DFT results

| Crystal | Symmetry | Case | Theory | Remark | Result |
|---|---|---|---|---|---|
| diamond cubic elemental silicon | - | nearest-neighbor B_Si–Ga_Si pair, charge state 0 | r2SCAN | such values missed their lab check; the ground state's spin is unsure; HSE06 may give another structure; one k-point can split like atoms by about 0.3 eV; the frozen core may make Si's shifts 10 to 20% too large | initial-state ΔE_B(Si 2p), defective minus perfect crystal, for a single atom 2.6 Å from the defect centre (lower signed value of 2 site types there) -0.13 eV; average initial-state Si 2p core-level shift (CLS, binding-energy scale) from pristine bulk for 2 atoms in the shell 2.6 Å from the defect center, higher in value of the shell's 2 environments -0.07 eV; average change in silicon 2p binding energy from its perfect-crystal value for 3 atoms 3.1 Å from the defect center (initial-state approximation) -0.44 eV; average change in silicon 2p binding energy from its perfect-crystal value for 5 atoms 3.9 Å from the defect center (initial-state approximation) -0.11 eV; average change in silicon 2p binding energy from its perfect-crystal value for 5 atoms 4.1 Å from the defect center (initial-state approximation) -0.19 eV; average change in silicon 2p binding energy from its perfect-crystal value for 3 atoms 4.6 Å from the defect center (initial-state approximation) -0.01 eV |
| 4H-SiC | P63mc | vanadium (V, which isn't a vacancy) on Si's site, 4H polytype, charge +1, on the Si site with 4 C at 1.89 to 1.90 Å | r2SCAN | such values missed their lab check; the frozen core may make Si's shifts 10 to 20% too large | average change in silicon 2p binding energy from its perfect-crystal value for 11 atoms 3.1 Å from the defect center (initial-state approximation) 0.50 eV |